Formula	Symmetry	Case	Theory	in-plane ρλ product [10⁻¹⁶ Ω m²]	c-axis resistivity–mean free path product [10⁻¹⁶ Ω m²]
Zr₂S	No. 164	-	r²SCAN	35.12	19.35
ordered Sn₀.₅Ge₀.₅	No. 164	at p = 2 GPa	r²SCAN	43.83	84.17